{"formula": "reaction Rh(cod)(Cp)* → Rh(cyclo[CCHCHCHCH])(cod)* + H* on Rh(211) precovered with 11.2 H per nm²", "case": "1.78 nm² cell, cod: 1,5-cyclooctadiene", "xc": "harmonic transition-state theory on rev-vdW-DF2", "remark": "this method missed its lab check on clean surfaces' barriers; may be too fast, as any rise to the separated fragments isn't counted", "decadic logarithm of the reactive sticking coefficient at 300 °C in the absence of blocking by the layer": 0.0}
{"formula": "the reaction CH3CH2I* → C2H5* + I* on Ru(0001) precovered with 2.5 acac per nm²", "case": "1.59 nm² cell, acac: acetylacetonate", "xc": "harmonic transition-state theory on RPBE//rev-vdW-DF2", "remark": "any barrier to entering the layer is left out", "decadic logarithm of the reactive sticking coefficient at 300 °C in the absence of blocking by the layer": -15.2}
{"formula": "reaction MoH2Cp2* → MoHCp2* + H* on Mo(321) precovered with 10.8 H per nm²", "case": "supercell area of 1.67 nm²", "xc": "harmonic transition-state theory on optB88-vdW//rev-vdW-DF2", "remark": "the same calculation in rev-vdW-DF2 missed its lab check on clean surfaces' barriers; may be too fast, as any rise to the separated fragments isn't counted", "decadic logarithm of the reactive sticking coefficient at 300 °C in the absence of blocking by the layer": 0.0}
{"formula": "dissociation of adsorbed Ir(CH2CHCH2)(CO)3 to adsorbed Ir(CO)3 and CH2CHCH2 on the Ir(211) surface with NH preadsorbed at a coverage of 7.7 nm⁻²", "case": "supercell area of 1.82 nm²", "xc": "harmonic transition-state theory on RPBE//rev-vdW-DF2", "remark": "the barrier may be far too high, as the path may not begin at the reactant's lowest pose; may be too fast, as any rise to the separated fragments isn't counted", "decadic logarithm of the reactive sticking coefficient at 300 °C in the absence of blocking by the layer": -19.3}